Computed values

Compound & Space group & Theory & Result \\
\hline
monoclinic AgCd2GaSe2S2 & Cm, monoclinic & r²SCAN & thermal-expansion term (dE_g/dT)_TE at room temperature -0.02 meV/K; lattice expansion contribution to the zero-point renormalization of the band gap -6 meV; thermal expansion contribution to the band gap renormalization at room temperature (including zero-point expansion) -9 meV \\
ScGaO3 & C2/c & r²SCAN & electron-phonon contribution to the band gap temperature coefficient at room temperature (fixed lattice) -0.71 meV/K; zero-point vibrational correction to the bandgap without lattice expansion -509 meV; vibrational correction to the static bandgap at room temperature without lattice expansion -617 meV \\
beta-NaFeO2-type magnesium silicon nitride & - & r²SCAN & thermal-expansion term (dE_g/dT)_TE at room temperature -0.11 meV/K; lattice expansion contribution to the zero-point renormalization of the band gap -84 meV; thermal expansion contribution to the band gap renormalization at room temperature (including zero-point expansion) -98 meV \\
monoclinic Ag2Al2Te3Se & C2, monoclinic & r²SCAN & slope of Eg(T) at room temperature -0.26 meV/K; zero-point renormalization of the band gap -58 meV; band-gap renormalisation ΔEg at room temperature -104 meV; temperature-induced bandgap shift from 0 K to 300 K -46 meV; directionally averaged high-frequency permittivity 7.30 \\
trigonal ordered Ge0.25Si0.75O2 & P3_221, trigonal & r²SCAN & slope of Eg(T) at room temperature -1.08 meV/K; zero-point renormalization of the band gap -760 meV; band-gap renormalisation ΔEg at room temperature -953 meV; temperature-induced bandgap shift from 0 K to 300 K -193 meV; directionally averaged high-frequency permittivity 2.50 \\
Ba3SiO5 & I4/mcm & r²SCAN & electron-phonon contribution to the band gap temperature coefficient at room temperature (fixed lattice) -0.83 meV/K; zero-point vibrational correction to the bandgap without lattice expansion -475 meV; vibrational correction to the static bandgap at room temperature without lattice expansion -620 meV \\
orthorhombic ordered Ga0.25Al0.75N & Pmn2_1, orthorhombic & r²SCAN & slope of Eg(T) at room temperature -0.45 meV/K; zero-point renormalization of the band gap -395 meV; band-gap renormalisation ΔEg at room temperature -459 meV; temperature-induced bandgap shift from 0 K to 300 K -64 meV; directionally averaged high-frequency permittivity 4.50 \\
monoclinic BaPd2S4 & P2_1/m, monoclinic & r²SCAN & thermal-expansion term (dE_g/dT)_TE at room temperature 0.02 meV/K; lattice expansion contribution to the zero-point renormalization of the band gap 0.00 meV; thermal expansion contribution to the band gap renormalization at room temperature (including zero-point expansion) 6 meV \\
delafossite AgAlO2 & R-3m & r²SCAN & slope of Eg(T) at room temperature -0.34 meV/K; zero-point renormalization of the band gap -263 meV; band-gap renormalisation ΔEg at room temperature -317 meV; temperature-induced bandgap shift from 0 K to 300 K -54 meV; directionally averaged high-frequency permittivity 5.30 \\
Cu2ZnSiS4 & Pmn21 & r²SCAN & thermal-expansion term (dE_g/dT)_TE at room temperature -0.12 meV/K; lattice expansion contribution to the zero-point renormalization of the band gap -31 meV; thermal expansion contribution to the band gap renormalization at room temperature (including zero-point expansion) -49 meV \\
orthorhombic ordered Hg0.25Zn0.75Se & Pmn2_1, orthorhombic & r²SCAN & thermal-expansion term (dE_g/dT)_TE at room temperature -0.03 meV/K; lattice expansion contribution to the zero-point renormalization of the band gap -11 meV; thermal expansion contribution to the band gap renormalization at room temperature (including zero-point expansion) -13 meV \\
rock salt strontium monoxide & - & r²SCAN & thermal-expansion term (dE_g/dT)_TE at room temperature 0.01 meV/K; lattice expansion contribution to the zero-point renormalization of the band gap 2 meV; thermal expansion contribution to the band gap renormalization at room temperature (including zero-point expansion) 5 meV \\
Sr2MgSb2 & Cmc21 & r²SCAN & electron-phonon contribution to the band gap temperature coefficient at room temperature (fixed lattice) -0.23 meV/K; zero-point vibrational correction to the bandgap without lattice expansion -55 meV; vibrational correction to the static bandgap at room temperature without lattice expansion -105 meV \\
antiperovskite Ca3BiN & Pm-3m, cubic & r²SCAN & slope of Eg(T) at room temperature 0.10 meV/K; zero-point renormalization of the band gap -29 meV; band-gap renormalisation ΔEg at room temperature -1 meV; temperature-induced bandgap shift from 0 K to 300 K 28 meV; directionally averaged high-frequency permittivity 9.70 \\
orthorhombic CdGeN2 (cadmium germanium nitride) & Pna2_1, orthorhombic & r²SCAN & slope of Eg(T) at room temperature -0.47 meV/K; zero-point renormalization of the band gap -229 meV; band-gap renormalisation ΔEg at room temperature -310 meV; temperature-induced bandgap shift from 0 K to 300 K -81 meV; directionally averaged high-frequency permittivity 6.10 \\
trigonal Ba5Nb4O15 & P-3m1, trigonal & r²SCAN & thermal-expansion term (dE_g/dT)_TE at room temperature -0.04 meV/K; lattice expansion contribution to the zero-point renormalization of the band gap -5 meV; thermal expansion contribution to the band gap renormalization at room temperature (including zero-point expansion) -10 meV \\
orthorhombic Cu2MgSiSe4 & Pmn2_1, orthorhombic & r²SCAN & thermal-expansion term (dE_g/dT)_TE at room temperature -0.10 meV/K; lattice expansion contribution to the zero-point renormalization of the band gap -25 meV; thermal expansion contribution to the band gap renormalization at room temperature (including zero-point expansion) -41 meV \\
rhombohedral barium metatitanate & R3m, rhombohedral & r²SCAN & electron-phonon contribution to the band gap temperature coefficient at room temperature (fixed lattice) -0.51 meV/K; zero-point vibrational correction to the bandgap without lattice expansion -462 meV; vibrational correction to the static bandgap at room temperature without lattice expansion -545 meV \\
wurtzite-stannite copper zinc tin sulphide & - & r²SCAN & electron-phonon contribution to the band gap temperature coefficient at room temperature (fixed lattice) -0.12 meV/K; zero-point vibrational correction to the bandgap without lattice expansion -47 meV; vibrational correction to the static bandgap at room temperature without lattice expansion -64 meV \\
rhombohedral ordered ZnSe0.5S0.5 & R3m, rhombohedral & r²SCAN & electron-phonon contribution to the band gap temperature coefficient at room temperature (fixed lattice) -0.42 meV/K; zero-point vibrational correction to the bandgap without lattice expansion -81 meV; vibrational correction to the static bandgap at room temperature without lattice expansion -170 meV \\
scheelite-type calcium molybdenum oxide & I4_1/a, tetragonal & r²SCAN & thermal-expansion term (dE_g/dT)_TE at room temperature 0.04 meV/K; lattice expansion contribution to the zero-point renormalization of the band gap 7 meV; thermal expansion contribution to the band gap renormalization at room temperature (including zero-point expansion) 14 meV \\
trigonal LaSnSbO6 & P312, trigonal & r²SCAN & slope of Eg(T) at room temperature -1.15 meV/K; zero-point renormalization of the band gap -607 meV; band-gap renormalisation ΔEg at room temperature -812 meV; temperature-induced bandgap shift from 0 K to 300 K -205 meV; directionally averaged high-frequency permittivity 3.70 \\
monoclinic MgSiAsP & Cc, monoclinic & r²SCAN & thermal-expansion term (dE_g/dT)_TE at room temperature 0.05 meV/K; lattice expansion contribution to the zero-point renormalization of the band gap 12 meV; thermal expansion contribution to the band gap renormalization at room temperature (including zero-point expansion) 29 meV \\
tetragonal CuBe2GaSe4 & I-42m, tetragonal & r²SCAN & slope of Eg(T) at room temperature -0.37 meV/K; zero-point renormalization of the band gap -96 meV; band-gap renormalisation ΔEg at room temperature -167 meV; temperature-induced bandgap shift from 0 K to 300 K -71 meV; directionally averaged high-frequency permittivity 7.00 \\